Crystal & Symmetry & System & Method & Remark & Result \\
\hline
Ti (titanium) & P6$_{3}$/mmc, #194 & $\mathrm{S_{i}}$ migration, in the fastest direction, within the (001) plane, under 1 bar of S2, as if the solution stayed dilute and no compound formed & RPBE + harmonic transition-state theory on rescaled r2SCAN geometries and vibrations & not checked against measurements; beyond the dilute limit, so only a formal value & log₁₀[Φ/(atoms m⁻¹ s⁻¹)] at 100 °C 30.5; log₁₀[Φ/(atoms m⁻¹ s⁻¹)] at 400 °C 24.8; log₁₀[Φ/(atoms m⁻¹ s⁻¹)] at 800 °C 22.2 \\
Al(CH$_{3}$)$_{3}$* dissociation to Al(CH$_{3}$)$_{2}$* and CH$_{3}$* on the Al-terminated Al$_{3}$Ti(110) surface at a precoverage of 15.0 F nm⁻² & - & 1.4 nm² cell & harmonic transition-state theory on RPBE//rev-vdW-DF2 & the surface itself rearranges; the layer rearranges into a lower form than its reference; the layer has a lower arrangement that the search missed; the saddle has no imaginary mode on a rigid slab; may include a further rebuilding of the surface; the saddle is mainly another motion than the bond's breaking & log10 of the reverse reaction rate per site in s⁻¹ at unit coverages and 300 °C -8.3 \\
CH$_{3}$CHI on CO/Mo(110) at a precoverage of 10.7 CO/nm² & - & 1.12 nm² cell & rev-vdW-DF2 & this method missed its lab check on clean surfaces; the layer rearranges into a higher form than its reference, and a lower one may exist; an adsorbed state may be short-lived & formation energy (gas-phase references: CH$_{4}$, HI, H$_{2}$) 2.19 eV \\
alpha-alumina & - & pair made of an Al-site vacancy and a Cl substitutional on O, in its lowest form at each charge & DFT-HSE06 & not checked against measurements & lowest principal value of the elastic dipole tensor for q = -2, E$_{F}$ = E$_{VBM}$ (positive = expansive) 8.7 eV; middle principal elastic dipole moment at charge -2, Fermi level at VBM (sign convention: positive expands the crystal) 17.7 eV; largest principal elastic dipole component, q = -2, Fermi level referenced to and set at the VBM (positive sign for lattice dilation) 28.8 eV \\
first transition state in the aqueous cleavage of the Si-N bond of SiF2-NH in the ring SiF2NH(SiH2NH) (a cluster model of silicon nitride) by water & - & 3 further explicit waters, in pure water, associative path; at this point: Si-O forms & B3LYP-D4/C-PCM & - & Si–N_LG distance (LG: leaving group) 1.730 Å; abs(ν$_{imag}$) 77 cm^-1; bond-forming Si–O distance 2.416 Å; bond angle between the attacking and departing groups 168 deg \\
a-SiO$_{2}$ surface with an areal OH density of 4.1 × 10¹⁴ cm⁻² & - & reaction O-H* + O-Zr(OH)3* → (O)2Zr(OH)2* + H2O (condensation; following O-H* + ZrCl4 → O-ZrCl3* + HCl and then O-ZrCl3* + H2O → O-ZrCl2(OH)* + HCl and then O-ZrCl2(OH)* + H2O → O-ZrCl(OH)2* + HCl and then O-ZrCl(OH)2* + H2O → O-Zr(OH)3* + HCl; the grafted Zr is bonded to one O and one OH of the surface), 1.45 nm² cell & HSE06-D3(BJ)//r2SCAN+rVV10 & one patch of a glass that a learned potential made & calculated E$_{LUMO}$ − E$_{HOMO}$ of the thin slab before the step (surface states counted) 6.85 eV; slab HOMO energy vs. vacuum before reaction -8.37 eV; slab LUMO energy relative to vacuum before the reaction step -1.52 eV; calculated E$_{gap}$ (thin slab, incl. surface states, TS) 7.11 eV \\
individual Cr atom on the (10$\bar{1}$0) surface of Ru & - & - & DFT-PBEsol & - & d(ad–Ru), shortest, most stable site 2.48 Å; height above the topmost atom of the clean surface at the most stable adsorption site 1.40 Å; QTAIM (Bader) charge at the minimum-energy site 0.61 e; absolute Hirshfeld spin moment of the adatom at its most stable site 2.92 μ_B \\
amorphous-phase Zr$_{2}$Al$_{2}$O$_{7}$ & - & reaction Al-O + HCl → Al-Cl + H-O of one molecule with one Al-O bond, at one 1.81 Å bond picked as typical, with the attacked Al bonded to 5 O, and the leaving O to 1 Al and 2 Zr at angles of 101° and 125° to the bond & r2SCAN+rVV10 & a learned potential made the glass; other bonds change too; the molecule falls apart with no barrier; the attacked bond doesn't fully break & zero-point energy correction to the reaction energy (relative to the free gas and the empty glass) 0.19 eV \\
Cu(100) (clean) & - & band of the antisymmetric C-H stretch of CH3 bonded to N (2 modes per cell) at the reacting site after the step SiMe3(NMe2) → SiMe3* + NMe2*, 1.0 nm² cell & rev-vdW-DF2 & not checked against measurements; the product may have lower forms & IR band intensity per simulation cell (electric field along the surface normal) 0.6 km/mol \\
monoclinic zirconia & - & pair made of an O-site vacancy and a Ga substitutional on Zr, charge 0, spin 1/2, on the O site with 3 Zr at a mean 2.09 Å, about C1 symmetry, nucleus: O with 4 Zr at 2.11 to 2.28 Å, 4.97 Å from the atom with the most spin & DFT-HSE06 & this charge is never the stable one & PAW-sphere p spin population of the atom 0.003 electrons \\
amorphous-phase Nb$_{2}$O$_{5}$ & - & reaction Nb-O + H2S → Nb-SH + H-O of one molecule with one Nb-O bond, at one 3.39 Å bond picked for a low transition state, with the attacked Nb bonded to 5 O, and the leaving O to 2 Nb at angles of 113° and 134° to the bond & PBE0-D3(BJ) on r2SCAN+rVV10 geometries & a learned potential made the glass & calculated E$_{g}$(Γ) before the molecule arrives 5.04 eV; calculated band gap E$_{g}$ of the simulation cell (Γ point, pre-reactive complex) 4.51 eV \\
h-boron nitride & - & pair made of a Si substitutional on B and a Be substitutional on B, at the measured lattice, charge -1, spin 1/2, about C1 symmetry, nucleus: Si with 3 N at 1.66 to 1.70 Å, part of the defect and with the most spin & PBEsol on HSE06 geometries & this charge is never the stable one & integrated spin magnetization in the atom's Voronoi volume 0.529 electrons \\
Ga-Zn-O in the amorphous phase (Ga:Zn at. ratio 1:1) & - & H atom (neighbours Zn at 1.69 Å (which has 4 O), Zn at 1.71 Å (3 O); nearest O at 2.50 and 2.57 Å) at interstitial H (charge -1; as H on metal; nearest metals Zn at 1.7 Å, Zn at 1.7 Å, Zn at 2.8 Å, Zn at 3.1 Å and Ga at 3.2 Å) & LAK on r2SCAN geometries & such values missed their lab check, which had only other elements; a learned potential made the glass; usually not the lowest form at this charge & ²H NMR quadrupolar coupling parameter C_Q 0.043 MHz; EFG tensor asymmetry 0.83 \\
MgSe$_{4}$Zn$_{3}$ & P$\bar{4}$3m, #215 & interstitial Fe atom, an ordered alloy & DFT-r2SCAN & a lower state may be missing & μ_Fe in the PAW sphere at defect charge state q = +1 2.85 μ_B; μ_Fe in the PAW sphere at defect charge state q = 0 2.32 μ_B \\
atomic H adsorbed on Co/Si-terminated CoSi(100) precovered with 1.3 iPr-amd per nm² & - & 1.56 nm² cell, iPr-amd: N,N'-diisopropylacetamidinate & r2SCAN+rVV10//rev-vdW-DF2 & the same calculation in rev-vdW-DF2 missed its lab check on clean surfaces; the slab's lower magnetic state isn't used & ΔE$_{form}$, H$_{2}$(g) reference -0.33 eV \\
monoclinic hafnium oxide & P2$_{1}$/c, #14 & Tc substitutional on Hf, charge -1, spin 1, about C1 symmetry, nucleus: Tc with 6 O at 2.00 to 2.23 Å, part of the defect and with the most spin & DFT-HSE06 & - & integrated spin magnetization in the atom's Voronoi volume 1.697 electrons; integrated s spin density inside the atomic PAW sphere 0.007 electrons; PAW-sphere p spin population of the atom 0.005 electrons; d-orbital spin population in the atom's PAW sphere 1.573 electrons; f-electron spin density integrated over the atomic PAW sphere 0.001 electrons \\
protonolysis reaction Ti(OH)Cl$_{3}$(g) + H$_{2}$O(g) → Ti(OH)$_{2}$Cl$_{2}$(g) + HCl(g) & - & - & ωB97M-V//ωB97X-D3(BJ) & this method missed its lab check on activation energies & enthalpy of the singlet transition state relative to the separated reactants at 298 K 32.8 kJ mol⁻¹ \\
non-crystalline In–Ga–Zn oxide with [In]:[Ga]:[Zn] = 1:4:1 & - & O atom (bonded to 3 Ga at 1.86 to 2.07 Å), defect-free, quenched sample 4 & DFT-r2SCAN & such values missed their lab check; a learned potential made the glass & ¹⁷O quadrupole coupling C_Q (eQV_zz/h) 5.69 MHz; EFG tensor asymmetry 0.11 \\
aqueous complexation reaction [Bi(C$_{3}$H$_{4}$N$_{2}$)(H$_{2}$O)$_{7}$]3+ + C$_{3}$H$_{4}$N$_{2}$ = [Bi(C$_{3}$H$_{4}$N$_{2}$)$_{2}$(H$_{2}$O)$_{6}$]3+ + H$_{2}$O & - & ligand, in any protonation state: imidazole & ωB97M-V/SMD//B3LYP-D4 with no outer waters & this method missed its lab check; the method's mean absolute error on like measurements is 9.3 log units & log10 of the complex formation constant at 25 °C 2.4; standard reaction free energy ΔG° at 25 °C -13.6 kJ mol⁻¹ \\
(001)-oriented polar orthorhombic Hf$_{0.5}$Zr$_{0.5}$O$_{2}$ (space group Pca2_1) between short-circuited hafnium-terminated HfN(111) electrodes & - & 8 cation planes thick, ordered alloy, rock-salt HfN strained to fit the film, abrupt single-domain model, polarization counted from cubic fluorite & LDA on r2SCAN+rVV10 geometries & the same calculation in HSE06 missed its lab check; the electrode is strained by up to 5.3%; the film became distorted at an interface & n-type Schottky barrier with polarisation pointing away from the interface 0.76 eV; n-type SBH (polarization into the interface) 0.31 eV \\
clean c-TaN(100) with a distorted structure & - & C atom (bonded to H, 2 C and Zr; one of 5 alike) of intact adsorbed ZrCp(NMe2)3, coverage 0.65 per nm² & r2SCAN ΔSCF on r2SCAN+rVV10 geometries & not checked against measurements; the thin slab distorts; the surface is metastable, as it has a lower form; the slab is probably too thin, so it may be 0.4 eV off & initial-state part of the C 1s shift (relative to C bonded to H, 2 C and Zr in gaseous ZrCp(NMe2)3, after adding the adsorbate-free surface's work function) 0.88 eV \\
Ta & Im-3m & interstitial He at the ⟨100⟩ edge dislocation, Burgers vector ⟨100⟩, line along ⟨011⟩, glide plane (011), one defect per 9.3 Å of line & r2SCAN on PBEsol geometries & this method missed its lab check & binding energy to the dislocation (positive = attractive) 1.50 eV \\
non-crystalline In–Ga–Zn oxide with [In]:[Ga]:[Zn] = 2:1:2 & - & O atom (bonded to 3 In and 1 Zn at 1.95 to 2.23 Å), defect-free, quenched sample 7 & DFT-r2SCAN & such values missed their lab check; a learned potential made the glass & ¹⁷O quadrupole coupling C_Q (eQV_zz/h) -1.99 MHz; EFG tensor asymmetry 0.72 \\
GaF$_{3}$(01$\bar{1}$2) (6-fold coordinated site) & - & reaction Ga(OCH3)2* + F* + Si(CH3)3(OCH3)(g) → Ga(OCH3)3* + SiF(CH3)3(g) at a top Ga atom (originally bonded to 6 F), 2.01 nm² cell & rev-vdW-DF2//r2SCAN+rVV10 & not checked against measurements; a state may be metastable & reaction energy of ligand uptake -0.16 eV \\